Relaxed structures from a DFT study of interstitial H near the interface of ZrO2/SiO2 on Si(001)

They can include metastable forms and reference structures, such as a clean host or a free molecule. Learned potentials proposed many of the starting structures, and made any amorphous part.

A periodic cell (H5O130Si122Zr33, charge +1), relaxed in r2SCAN:
290
Lattice="10.8885 0 0 0 10.8885 0 1.0815 -0.3679 38.1182" pbc="T T T"
O 2.864 2.747 0.14
O 8.332 8.125 0.207
Si 4.037 3.879 0.303
Si 9.458 9.298 0.298
Si 1.599 1.754 0.429
Si 2.006 7.075 0.415
Si 4.114 9.401 0.434
Si 7.204 6.995 0.521
Si 7.516 1.822 0.594
Si 9.191 3.597 0.624
Si 2.837 0.07 1.623
Si 0.248 8.178 1.569
Si 8.486 0.044 1.744
Si 5.68 2.805 1.672
Si 3.037 5.481 1.743
Si 8.319 5.405 1.812
Si 5.643 8.218 1.768
Si 0.114 2.784 1.87
Si 4.283 1.393 2.99
Si 9.797 6.811 3.016
Si 1.547 9.553 3.019
Si 1.574 4.172 3.092
Si 4.358 6.818 3.15
Si 7.045 9.589 3.075
Si 9.801 1.312 3.214
Si 6.942 4.121 3.177
Si 5.642 0.045 4.405
Si 2.945 2.752 4.395
Si 2.929 8.205 4.404
Si 8.42 8.181 4.391
Si 0.275 -0.034 4.513
Si 8.366 2.722 4.458
Si 0.23 5.506 4.459
Si 5.664 5.481 4.555
Si 1.628 1.384 5.81
Si 7.002 1.376 5.8
Si 4.272 4.09 5.82
Si 9.753 4.104 5.794
Si 7.078 6.847 5.826
Si 1.589 6.858 5.8
Si 9.757 9.51 5.814
Si 4.304 9.554 5.784
Si 8.385 0.008 7.131
Si 2.973 0.027 7.181
Si 0.236 2.74 7.151
Si 5.659 2.739 7.158
Si 2.934 5.483 7.151
Si 8.415 5.46 7.184
Si 0.229 8.17 7.183
Si 5.683 8.201 7.157
Si 4.343 1.382 8.544
Si 9.742 1.369 8.496
Si 1.59 4.123 8.508
Si 7.024 4.089 8.518
Si 4.321 6.815 8.514
Si 1.596 9.534 8.522
Si 7.056 9.552 8.521
Si 9.772 6.815 8.556
Si 11.082 -0.015 9.85
Si 5.724 0.025 9.889
Si 8.373 2.713 9.873
Si 2.985 2.791 9.851
Si 11.13 5.45 9.902
Si 5.678 5.452 9.885
Si 2.979 8.184 9.881
Si 8.396 8.183 9.897
Si 1.595 1.385 11.086
Si 9.716 4.091 11.21
Si 1.616 6.821 11.243
Si 7.025 6.818 11.247
Si 4.393 9.53 11.223
Si 7.058 1.357 11.309
Si 4.349 4.104 11.292
Si 9.734 9.539 11.289
Si 3.008 0.092 12.411
Si 11.092 2.659 12.442
Si 2.997 5.508 12.627
Si 8.384 5.468 12.6
Si 11.138 8.176 12.601
Si 8.359 -0.04 12.723
Si 5.71 2.726 12.679
Si 5.719 8.172 12.668
Si 1.556 4.036 13.729
Si 1.716 9.606 13.748
Si 9.826 1.326 13.939
Si 4.314 1.307 13.955
Si 7.067 4.109 14.04
Si 9.772 6.821 13.974
Si 4.3 6.884 14.081
Si 7.04 9.479 14.195
Si 2.651 2.509 15.077
Si 10.98 5.182 15.103
Si 0.602 0.182 15.16
Si 8.782 2.968 15.21
Si 3.321 8.748 15.211
Si 5.91 5.728 15.34
Si 5.121 10.39 15.265
Si 8.272 7.839 15.509
O 1.606 1.381 15.663
O 9.888 4.085 15.722
O 7.088 6.759 15.805
H 0.879 5.798 16.196
O 3.095 3.361 16.4
O 8.24 2.191 16.547
O 11.208 10.206 16.543
H 5.373 -0.072 16.675
O 2.51 8.597 16.673
O 5.241 5.299 16.769
O 8.915 8.063 17.027
Si 1.287 9.297 17.483
Si 2.662 3.389 17.948
Si 7.978 2.66 18.065
O 6.546 3.424 18.065
O 1.148 3.976 18.137
O 10.07 5.886 18.067
Si 5.413 4.571 18.182
Si 9.817 7.476 18.244
O 11.258 8.206 18.234
O 2.742 1.863 18.498
O 9.326 3.44 18.561
O 3.911 4.149 18.677
Si 10.578 4.479 18.702
O 1.956 10.209 18.655
O 7.708 1.397 19.009
O 6.035 5.519 19.349
Si 2.093 0.723 19.393
O 9.103 7.728 19.716
O 0.687 1.275 19.955
O 6.863 10.031 20.012
Si 7.699 0.511 20.339
O 10.819 4.717 20.284
H 3.86 1.162 20.524
O 9.279 0.26 20.701
O 3.185 0.475 20.664
Si 6.477 5.114 20.859
Si 10.59 1.037 21.201
O 7.943 4.511 21.167
Zr 6.069 8.69 21.223
Si 9.266 7.981 21.312
O 5.393 4.101 21.511
O 6.451 6.583 21.564
O 7.085 1.206 21.659
O 3.219 5.539 21.742
O 10.391 9.008 21.711
O 3.151 2.787 21.785
Zr 9.844 4.477 21.921
O 4.217 8.035 21.935
O 10.184 2.399 22.036
O 7.894 8.516 22.087
Si 3.923 4.127 22.166
O 9.43 6.59 22.183
O 1.604 7.609 22.175
O 11.476 0.339 22.392
Si 3.044 7.003 22.402
O 5.589 10.076 22.571
Zr 2.961 1.05 22.968
Zr 0.798 9.17 23.176
O 2.726 9.872 23.23
O 11.344 4.891 23.343
Zr 7.595 6.558 23.386
Zr 6.609 0.792 23.554
O 4.874 1.767 23.611
O 1.6 2.168 23.795
O 3.824 4.276 23.856
O 6.466 4.923 23.911
O 8.87 4.861 24.038
Zr 10.486 1.618 24.138
O 8.451 1.956 24.084
O 3.338 6.992 24.08
Zr 4.511 9.036 24.072
O 5.897 7.505 24.151
Zr 1.837 4.052 24.575
O 10.705 -0.237 24.817
O 11.501 7.836 24.751
Zr 10.338 6.098 24.892
O 8.682 7.471 24.867
O 6.023 10.175 24.994
O 3.343 0.536 25.113
Zr 5.016 5.819 25.078
Zr 7.522 3.573 25.152
O 10.944 3.114 25.481
O 6.564 1.669 25.579
Zr 4.491 2.187 25.739
O 1.23 5.542 25.821
O 3.646 8.832 25.977
O 5.558 3.979 26.053
O 2.694 3.064 26.175
Zr 2.148 7.367 26.175
O 6.638 6.259 26.435
O 8.503 9.799 26.539
O 3.72 5.997 26.607
O 9.647 6.016 26.747
Zr 6.702 -0.208 26.869
Zr 8.205 7.623 26.896
Zr 10.424 10.406 26.92
O 1.357 0.795 27.049
O 1.234 9.143 26.983
Zr 2.94 10.516 26.958
O 7.944 3.753 27.06
O 9.818 1.447 27.157
O 4.662 0.861 27.362
Zr 0.884 2.736 27.41
O 6.431 8.839 27.688
Zr 6.451 4.923 28.043
O 9.923 8.023 28.091
O 1.951 6.976 28.231
O 7.18 1.147 28.318
O 10.3 3.949 28.381
O 2.154 3.851 28.547
Zr 8.82 2.479 28.566
O 4.847 3.704 28.624
Zr 3.339 5.513 28.695
O 7.938 6.247 28.711
Zr 9.868 5.901 28.924
O 5.18 6.429 28.989
O 2.748 9.736 28.965
O 10.558 10.379 29.03
Zr 11.688 8.565 29.13
Zr 5.545 1.903 29.391
O 11.725 1.918 29.531
O 7.25 3.488 29.577
Zr 5.736 8.371 29.569
O 5.346 10.535 29.806
O 3.655 1.537 30.015
O 10.996 7.006 30.251
Zr 2.299 3.009 30.424
O 9.196 1.881 30.47
O 2.881 5.156 30.581
O 7.359 8.275 30.562
Zr 3.512 10.378 30.668
Zr 10.839 0.517 30.781
O 9.501 4.705 30.94
O 0.949 9.421 31.041
O 4.365 8.513 31.066
O 5.797 2.519 31.43
Zr 7.879 3.284 31.609
O 1.905 0.937 31.791
O 1.004 3.741 31.878
Si 7.667 8.454 32.141
Si 10.528 4.566 32.173
O 3.474 3.414 32.274
O 7.012 4.98 32.26
O 9.136 7.907 32.398
Zr 11.136 7.953 32.36
O 9.829 0.086 32.474
O 2.377 7.262 32.468
O 7.396 9.995 32.525
Si 4.798 2.624 32.722
Zr 2.491 5.23 32.699
O 7.778 1.739 32.836
O 11.181 5.89 32.813
O 6.467 7.626 32.949
O 3.125 9.882 32.88
Si 8.361 0.271 33.138
O 4.224 1.141 33.08
Si 2.702 0.528 33.179
O 4.692 5.983 33.193
Zr 4.033 8.02 33.199
O 9.717 3.652 33.279
Si 6.34 5.978 33.307
O 5.425 3.336 34.045
O 11.161 8.777 34.153
O 1.883 0.829 34.501
O 2.376 5.25 34.65
O 7.171 5.871 34.702
O 8.234 0.098 34.756
Si 9.954 3.481 34.942
O 3.364 7.659 35.038
O 11.481 2.925 35.267
O 9.22 7.513 35.438
O 8.758 2.546 35.456
O 3.461 2.581 35.512
O 9.616 4.957 35.495
Si 1.93 1.995 35.642
Si 5.092 2.826 35.581
Si 10.709 8.19 35.589
O 6.174 1.595 35.726
Si 8.46 6.1 35.683
Si 2.39 6.499 35.681
Si 7.788 1.276 35.775
O 11.775 7.03 35.95
O 5.427 3.84 36.811
O 10.775 9.278 36.816
O 1.855 1.296 37.099
O 2.831 5.918 37.126
O 7.837 6.033 37.178
O 8.148 0.808 37.265
H 5.846 9.597 37.337
H 10.753 3.647 37.409
O 4.117 7.892 38.074

A periodic cell (H5O130Si122Zr33, charge +1), relaxed in r2SCAN:
290
Lattice="10.8885 0 0 0 10.8885 0 1.0815 -0.3679 38.1182" pbc="T T T"
O 2.863 2.742 0.135
O 8.326 8.122 0.203
Si 4.041 3.867 0.297
Si 9.464 9.283 0.297
Si 1.603 1.744 0.426
Si 2.007 7.056 0.41
Si 4.106 9.39 0.426
Si 7.209 6.983 0.517
Si 7.52 1.811 0.588
Si 9.192 3.59 0.617
Si 2.835 0.062 1.621
Si 0.248 8.162 1.568
Si 8.488 0.035 1.739
Si 5.681 2.794 1.665
Si 3.041 5.471 1.741
Si 8.32 5.396 1.811
Si 5.639 8.208 1.757
Si 0.114 2.777 1.863
Si 4.279 1.389 2.987
Si 9.792 6.806 3.017
Si 1.541 9.547 3.015
Si 1.57 4.168 3.087
Si 4.354 6.816 3.146
Si 7.038 9.585 3.065
Si 9.796 1.31 3.21
Si 6.936 4.117 3.172
Si 5.636 0.042 4.4
Si 2.939 2.75 4.392
Si 2.923 8.204 4.401
Si 8.411 8.18 4.387
Si 0.268 -0.036 4.51
Si 8.359 2.722 4.454
Si 0.225 5.503 4.457
Si 5.658 5.48 4.551
Si 1.617 1.386 5.807
Si 6.991 1.379 5.796
Si 4.262 4.094 5.817
Si 9.742 4.106 5.791
Si 1.578 6.861 5.798
Si 7.068 6.85 5.823
Si 9.744 9.513 5.811
Si 4.293 9.557 5.78
Si 8.372 0.015 7.128
Si 0.224 2.744 7.148
Si 2.922 5.487 7.149
Si 2.961 0.032 7.179
Si 5.648 2.744 7.156
Si 8.404 5.465 7.182
Si 0.216 8.176 7.18
Si 5.671 8.206 7.154
Si 4.325 1.393 8.543
Si 9.727 1.378 8.493
Si 1.573 4.131 8.506
Si 7.01 4.098 8.517
Si 4.303 6.825 8.51
Si 1.579 9.544 8.521
Si 7.037 9.566 8.517
Si 9.756 6.824 8.556
Si 11.067 -0.001 9.85
Si 5.703 0.036 9.89
Si 8.359 2.724 9.872
Si 2.965 2.801 9.852
Si 5.657 5.463 9.879
Si 11.115 5.46 9.902
Si 2.96 8.195 9.88
Si 8.378 8.201 9.891
Si 1.575 1.399 11.095
Si 9.703 4.102 11.212
Si 1.597 6.835 11.245
Si 6.997 6.843 11.233
Si 4.362 9.549 11.226
Si 7.036 1.373 11.305
Si 4.324 4.122 11.29
Si 9.714 9.557 11.286
Si 2.978 0.105 12.428
Si 11.08 2.678 12.459
Si 2.978 5.527 12.636
Si 8.359 5.496 12.572
Si 11.118 8.195 12.598
Si 8.337 -0.02 12.719
Si 5.682 2.743 12.671
Si 5.686 8.19 12.662
Si 1.545 4.059 13.753
Si 1.678 9.623 13.77
Si 9.798 1.345 13.947
Si 4.289 1.332 13.963
Si 7.03 4.155 14.005
Si 9.737 6.844 13.953
Si 4.268 6.919 14.093
Si 7.003 9.502 14.178
Si 2.631 2.525 15.109
Si 10.947 5.217 15.092
Si 0.564 0.198 15.187
Si 8.739 3.02 15.162
Si 3.285 8.78 15.246
Si 5.881 5.758 15.34
Si 5.096 10.414 15.27
Si 8.234 7.87 15.479
O 1.574 1.398 15.654
O 9.85 4.12 15.705
O 7.066 6.779 15.819
H 0.832 5.85 16.185
O 8.121 2.275 16.485
O 3.065 3.305 16.475
O 11.198 10.261 16.592
H 5.369 -0.047 16.675
O 2.486 8.647 16.713
O 5.198 5.308 16.758
O 8.9 8.152 16.973
Si 1.286 9.371 17.55
Si 7.884 2.728 18.003
Si 2.563 3.405 18.004
O 9.999 5.966 18.028
O 6.43 3.431 18.112
O 1.053 4.04 18.09
Si 5.313 4.605 18.189
Si 9.77 7.56 18.211
O 11.216 8.28 18.27
O 9.215 3.52 18.505
Si 10.487 4.546 18.646
O 2.566 1.951 18.689
O 3.808 4.22 18.693
O 1.985 10.27 18.708
O 7.682 1.402 18.901
O 5.947 5.558 19.348
Si 1.99 0.745 19.572
O 8.981 7.813 19.648
O 11.326 1.133 19.933
O 6.596 10.152 20.07
Si 7.505 0.577 20.237
O 10.708 4.764 20.233
O 8.98 0.262 20.814
O 2.847 0.58 20.937
Si 6.385 5.166 20.858
O 7.791 4.41 21.146
Si 10.363 1.006 21.196
Si 9.184 8.014 21.246
H 6.977 2.463 21.396
Zr 5.968 8.777 21.357
O 6.82 1.5 21.477
O 5.283 4.125 21.498
O 6.388 6.631 21.568
O 10.372 8.953 21.638
O 3.281 5.756 21.737
Zr 9.759 4.485 21.873
O 10.062 2.428 21.977
O 4.129 8.238 21.977
O 9.284 6.585 22.068
O 7.847 8.596 22.079
O 2.848 3.14 22.234
O 1.538 7.656 22.242
Si 3.894 4.356 22.267
O 11.062 0.278 22.46
Si 3.01 7.166 22.467
O 5.431 10.3 22.641
Zr 3.134 1.03 22.846
O 11.315 4.834 23.214
Zr 0.678 9.2 23.215
Zr 7.594 6.647 23.417
O 2.579 9.943 23.377
Zr 6.572 0.832 23.714
O 4.923 1.955 23.689
O 1.6 1.804 23.858
O 3.86 4.584 23.92
O 6.472 5.016 23.904
O 8.357 1.96 23.993
O 8.867 4.869 24.011
Zr 10.429 1.524 24.106
O 3.342 7.188 24.131
O 5.888 7.629 24.116
Zr 4.424 9.199 24.223
Zr 1.854 3.829 24.252
O 11.471 7.81 24.784
Zr 10.426 6.001 24.867
O 8.75 7.457 24.874
O 10.623 10.585 24.861
O 6.23 10.14 25.003
Zr 7.512 3.624 25.124
Zr 5.033 5.933 25.086
O 3.727 0.324 25.172
O 10.968 3.103 25.349
O 1.392 5.454 25.588
O 6.595 1.649 25.658
Zr 4.532 2.203 25.887
O 2.712 3.018 26.005
O 5.6 4.003 26.018
Zr 2.147 7.298 26.149
O 3.729 8.749 26.13
O 6.721 6.247 26.419
O 3.775 6.013 26.639
O 8.574 9.761 26.64
O 9.783 5.986 26.735
Zr 8.298 7.583 26.902
Zr 10.498 10.391 26.946
Zr 6.769 10.624 26.935
O 1.464 0.777 26.988
O 8.004 3.729 27.023
O 1.288 9.114 27.008
Zr 3.018 10.448 27.037
O 9.915 1.454 27.128
Zr 0.937 2.727 27.279
O 4.721 0.844 27.48
O 6.48 8.776 27.706
Zr 6.51 4.891 28.019
O 9.98 7.964 28.137
O 1.896 6.854 28.203
O 7.284 1.107 28.339
O 10.395 3.923 28.339
O 4.92 3.607 28.532
O 2.263 3.741 28.46
Zr 8.905 2.471 28.563
Zr 3.361 5.451 28.654
O 8.018 6.189 28.683
Zr 9.957 5.869 28.924
O 5.223 6.346 29.001
O 2.807 9.667 29.01
O 10.615 10.341 29.039
Zr 0.848 8.517 29.151
Zr 5.615 1.856 29.387
O 0.872 1.874 29.511
O 7.309 3.461 29.556
Zr 5.784 8.289 29.579
O 5.423 10.475 29.822
O 3.723 1.493 30.037
O 11.056 6.964 30.282
Zr 2.331 2.948 30.388
O 9.247 1.861 30.466
O 2.88 5.091 30.536
O 7.405 8.194 30.571
Zr 3.603 10.341 30.695
Zr 10.889 0.485 30.789
O 9.555 4.666 30.914
O 4.424 8.46 31.08
O 0.966 9.381 31.059
O 5.841 2.51 31.421
Zr 7.922 3.254 31.6
O 1.949 0.894 31.786
O 1.042 3.684 31.863
Si 7.709 8.407 32.147
Si 10.573 4.518 32.155
O 3.509 3.378 32.252
O 7.065 4.956 32.251
O 9.176 7.863 32.415
Zr 11.176 7.907 32.369
O 9.865 0.07 32.478
O 2.42 7.217 32.459
O 7.442 9.956 32.505
Si 4.835 2.599 32.708
Zr 2.525 5.183 32.682
O 7.802 1.704 32.818
O 11.226 5.836 32.807
O 3.182 9.847 32.883
O 6.506 7.593 32.965
Si 8.391 0.24 33.129
O 4.267 1.11 33.062
Si 2.745 0.493 33.177
O 4.732 5.94 33.179
Zr 4.073 7.972 33.206
O 9.744 3.615 33.259
Si 6.38 5.94 33.304
O 5.449 3.313 34.036
O 11.197 8.746 34.156
O 1.921 0.794 34.494
O 2.409 5.213 34.635
O 8.246 0.068 34.747
O 7.2 5.827 34.703
Si 9.978 3.448 34.925
O 3.394 7.615 35.038
O 11.505 2.891 35.248
O 8.779 2.516 35.434
O 9.248 7.48 35.434
O 3.483 2.553 35.5
O 9.644 4.924 35.48
Si 1.954 1.966 35.632
Si 5.112 2.805 35.572
Si 10.737 8.157 35.588
O 6.193 1.573 35.717
Si 8.489 6.066 35.68
Si 2.413 6.456 35.675
Si 7.806 1.25 35.764
O 11.799 6.991 35.941
O 5.44 3.82 36.804
O 10.8 9.246 36.813
O 1.868 1.276 37.091
O 2.848 5.883 37.124
O 7.865 6.002 37.174
O 8.165 0.792 37.256
H 5.834 9.588 37.328
H 10.752 3.637 37.4
O 4.106 7.883 38.065

A periodic cell (H5O130Si122Zr33, charge +1), relaxed in r2SCAN:
290
Lattice="10.8885 0 0 0 10.8885 0 1.0815 -0.3679 38.1182" pbc="T T T"
O 2.857 2.746 0.139
O 8.319 8.127 0.206
Si 4.035 3.871 0.301
Si 9.458 9.287 0.3
Si 1.597 1.748 0.428
Si 2.001 7.059 0.413
Si 4.099 9.394 0.431
Si 7.202 6.987 0.519
Si 7.514 1.815 0.59
Si 9.184 3.594 0.621
Si 2.827 0.066 1.626
Si 0.241 8.164 1.571
Si 8.48 0.038 1.742
Si 5.674 2.796 1.669
Si 3.033 5.474 1.745
Si 8.311 5.4 1.815
Si 5.632 8.21 1.76
Si 0.106 2.779 1.866
Si 4.27 1.393 2.992
Si 9.783 6.81 3.022
Si 1.532 9.55 3.02
Si 1.561 4.171 3.091
Si 7.03 9.588 3.069
Si 9.787 1.314 3.214
Si 6.927 4.12 3.175
Si 4.345 6.819 3.151
Si 5.626 0.045 4.404
Si 2.929 2.752 4.397
Si 2.913 8.206 4.406
Si 8.402 8.183 4.391
Si 0.258 -0.034 4.515
Si 8.35 2.725 4.458
Si 0.215 5.506 4.462
Si 5.648 5.482 4.555
Si 1.607 1.389 5.812
Si 6.98 1.382 5.801
Si 4.252 4.096 5.823
Si 9.732 4.109 5.796
Si 1.568 6.864 5.803
Si 7.057 6.852 5.828
Si 9.734 9.516 5.816
Si 4.283 9.56 5.785
Si 8.36 0.017 7.133
Si 2.949 0.034 7.185
Si 0.212 2.746 7.153
Si 5.636 2.745 7.163
Si 2.91 5.489 7.153
Si 8.393 5.467 7.188
Si 0.204 8.178 7.186
Si 5.659 8.208 7.159
Si 9.715 1.38 8.498
Si 1.562 4.133 8.51
Si 6.999 4.1 8.523
Si 4.29 6.827 8.515
Si 1.567 9.546 8.528
Si 7.024 9.568 8.521
Si 4.312 1.395 8.55
Si 9.744 6.827 8.563
Si 5.689 0.036 9.896
Si 11.054 0.002 9.857
Si 8.348 2.725 9.879
Si 2.95 2.802 9.86
Si 5.644 5.464 9.884
Si 11.103 5.461 9.907
Si 2.946 8.195 9.887
Si 8.364 8.205 9.896
Si 1.559 1.402 11.106
Si 9.693 4.103 11.218
Si 6.982 6.846 11.236
Si 4.348 9.548 11.233
Si 7.023 1.373 11.31
Si 4.309 4.124 11.296
Si 1.584 6.834 11.253
Si 9.701 9.561 11.293
Si 2.964 0.105 12.435
Si 11.065 2.679 12.475
Si 2.964 5.527 12.646
Si 8.348 5.501 12.571
Si 11.103 8.196 12.604
Si 8.322 -0.018 12.728
Si 5.667 2.742 12.674
Si 5.67 8.188 12.671
Si 1.533 4.059 13.77
Si 1.662 9.623 13.776
Si 4.274 1.332 13.968
Si 9.775 1.349 13.964
Si 7.018 4.16 13.997
Si 9.719 6.847 13.958
Si 4.252 6.917 14.106
Si 6.987 9.501 14.185
Si 2.619 2.519 15.123
Si 10.93 5.223 15.1
Si 0.545 0.197 15.192
Si 8.716 3.033 15.173
Si 5.87 5.749 15.344
Si 3.268 8.783 15.255
Si 5.081 10.415 15.276
Si 8.214 7.869 15.487
O 1.558 1.393 15.661
O 9.832 4.127 15.713
O 7.048 6.776 15.829
H 0.813 5.865 16.189
O 8.071 2.318 16.5
O 3.061 3.277 16.498
O 11.176 10.257 16.596
H 5.356 -0.046 16.681
O 2.471 8.654 16.723
O 5.205 5.261 16.758
O 8.88 8.156 16.98
Si 1.265 9.372 17.556
Si 7.878 2.739 18.032
Si 2.543 3.402 18.019
O 9.974 5.967 18.027
O 1.043 4.06 18.075
O 6.423 3.431 18.21
Si 5.298 4.604 18.211
Si 9.75 7.561 18.215
O 11.199 8.275 18.271
O 9.219 3.519 18.52
O 2.501 1.962 18.73
O 3.793 4.211 18.709
Si 10.481 4.557 18.65
O 1.954 10.276 18.715
O 7.701 1.392 18.905
O 5.907 5.599 19.35
Si 1.93 0.74 19.595
O 8.968 7.809 19.656
O 11.252 1.091 19.949
O 6.578 10.163 20.061
O 10.727 4.782 20.231
Si 7.449 0.614 20.258
Si 6.396 5.206 20.845
O 8.885 0.322 20.942
O 2.79 0.579 20.959
O 7.834 4.53 21.113
Si 10.316 1.021 21.24
Si 9.197 8.033 21.248
H 6.308 2.4 21.3
Zr 5.968 8.79 21.355
O 6.706 1.525 21.465
O 5.327 4.104 21.488
O 6.358 6.655 21.58
O 10.391 8.985 21.596
O 3.333 5.763 21.734
Zr 9.767 4.508 21.868
O 10.084 2.461 22.006
O 4.126 8.258 21.985
O 9.324 6.624 22.102
O 7.852 8.605 22.076
O 2.877 3.142 22.225
O 1.544 7.648 22.239
Si 3.927 4.354 22.267
O 11.026 0.286 22.493
Si 3.02 7.168 22.465
O 5.436 10.299 22.649
Zr 3.127 1.033 22.861
O 11.332 4.859 23.213
Zr 0.677 9.201 23.206
Zr 7.604 6.658 23.409
O 2.569 9.944 23.383
Zr 6.581 0.837 23.716
O 4.933 1.962 23.681
O 1.599 1.823 23.854
O 3.879 4.585 23.918
O 6.481 5.026 23.901
O 8.365 1.955 24.001
O 8.876 4.874 24.007
Zr 10.43 1.531 24.139
O 3.348 7.188 24.13
O 5.895 7.637 24.124
Zr 1.861 3.847 24.247
Zr 4.428 9.199 24.218
O 11.474 7.819 24.779
Zr 10.432 6.012 24.862
O 8.748 7.462 24.877
O 10.639 10.584 24.877
O 6.228 10.151 25.007
Zr 7.518 3.632 25.12
Zr 5.042 5.943 25.088
O 3.723 0.34 25.162
O 10.979 3.128 25.354
O 1.4 5.467 25.589
O 6.596 1.658 25.656
Zr 4.537 2.213 25.883
O 2.718 3.031 26.002
O 5.607 4.012 26.015
Zr 2.151 7.307 26.149
O 3.731 8.76 26.127
O 6.725 6.254 26.423
O 3.781 6.025 26.64
O 8.574 9.769 26.64
O 9.792 5.998 26.735
Zr 6.767 -0.259 26.937
Zr 8.302 7.591 26.903
O 1.468 0.789 26.989
O 8.011 3.737 27.019
O 1.292 9.122 27.01
Zr 10.498 10.394 26.95
Zr 3.019 10.459 27.033
O 9.917 1.463 27.113
Zr 0.946 2.74 27.278
O 4.724 0.85 27.474
O 6.481 8.781 27.707
Zr 6.517 4.897 28.018
O 9.985 7.979 28.137
O 1.901 6.864 28.204
O 7.288 1.115 28.337
O 10.4 3.93 28.339
O 4.926 3.614 28.529
O 2.271 3.751 28.46
Zr 8.911 2.476 28.558
Zr 3.366 5.462 28.654
O 8.026 6.196 28.683
Zr 9.964 5.878 28.921
O 5.23 6.351 29.003
O 2.811 9.679 29.008
O 10.62 10.354 29.044
Zr 0.854 8.527 29.153
Zr 5.62 1.865 29.386
O 0.877 1.886 29.511
O 7.317 3.468 29.553
Zr 5.788 8.295 29.58
O 5.428 10.483 29.82
O 3.728 1.503 30.036
O 11.06 6.974 30.282
Zr 2.335 2.957 30.388
O 9.251 1.869 30.462
O 2.884 5.101 30.536
O 7.409 8.202 30.571
Zr 3.608 10.351 30.694
Zr 10.894 0.496 30.791
O 9.56 4.674 30.915
O 4.427 8.469 31.08
O 0.971 9.39 31.062
O 5.846 2.52 31.421
Zr 7.928 3.263 31.598
O 1.955 0.904 31.786
O 1.047 3.693 31.864
Si 7.713 8.416 32.147
Si 10.578 4.527 32.156
O 7.068 4.965 32.25
O 3.514 3.388 32.252
O 9.179 7.872 32.416
Zr 11.179 7.917 32.37
O 9.869 0.08 32.479
O 2.423 7.227 32.461
O 7.446 9.965 32.504
Si 4.84 2.609 32.708
Zr 2.529 5.192 32.681
O 7.806 1.713 32.816
O 11.23 5.845 32.807
O 3.187 9.857 32.883
O 6.51 7.601 32.965
Si 8.394 0.249 33.129
O 4.272 1.121 33.063
Si 2.75 0.503 33.177
O 4.735 5.95 33.178
Zr 4.076 7.981 33.208
O 9.748 3.624 33.26
Si 6.383 5.949 33.303
O 5.451 3.323 34.038
O 11.198 8.755 34.159
O 1.923 0.802 34.493
O 2.412 5.221 34.635
O 8.247 0.076 34.746
O 7.201 5.834 34.703
Si 9.979 3.456 34.926
O 3.397 7.622 35.04
O 11.505 2.899 35.251
O 8.78 2.523 35.435
O 9.248 7.486 35.436
O 3.484 2.56 35.502
O 9.645 4.931 35.482
Si 1.954 1.973 35.632
Si 5.112 2.813 35.574
Si 10.737 8.164 35.59
O 6.194 1.582 35.716
Si 8.489 6.072 35.681
Si 2.415 6.463 35.675
Si 7.806 1.258 35.764
O 11.801 6.998 35.941
O 5.437 3.825 36.809
O 10.798 9.25 36.818
O 1.866 1.281 37.091
O 2.846 5.889 37.126
O 7.862 6.007 37.174
O 8.163 0.799 37.257
H 5.826 9.592 37.333
H 10.744 3.642 37.404
O 4.098 7.888 38.071
